With r²SCAN, we obtain for a H substitutional on O (H$_{O}$) (next to 2 La and 2 Sr) in SrLa$_{2}$O$_{4}$ (Cmcm) (on 1 of 16 sublattice sites) a lattice constant a of 3.528 Å, a length of lattice vector b of 11.95 Å, a c lattice constant of 11.50 Å, a mean dopant–neighbour distance over the 4 closest atoms of 2.516 Å and a relative change in mean atomic volume of -0.291 %.